Simulation summary

crystal	space group	functional	net magnetization [μB/atom]
orthorhombic Ca2Fe2O5	Pbam, #55	r2SCAN+U	0.00
TlBiS2	R-3m	DFT-r2SCAN	0.00